First-principles data

compound	theory	E − E$_{initial}$ [eV]
Si: silicon with 3 Ag and 1 H added, structure bf282e	PBEsol	-1.92